compound, symmetry, system, functional, calculated energy band gap [eV]
Cu4ZnPb, P-1, -, r2SCAN, 0.00
Lu₄ZrAg₅, "P4/mmm, #123", +5.4% shear strain between [001] and [110], HISS, 0.00
ordered Hf₀.₅Ti₀.₅MoO₅, "P1̄, #2", +1.6% uniaxial strain along [001], PBEsol, 2.18
Mg₃Y₄Co₂, "P2/m, #10", "+1.5% uniaxial strain along [100], other dimensions held", PBEsol, 0.00
C₄H₆, "C2/m, #12", -2.25% biaxial strain in the (001) plane, HSE06+D3(BJ), 6.05
C₂H₈CdI₂N₄O₂, "P2₁/c, #14", -, SG4, 2.93
W2TiS2Se4, P3m1, -3.6% uniaxial strain along [11-20], r2SCAN+D3(BJ), 0.00
W₂MoO₆, "P3̄1m, #162", -, HSE03, 0.00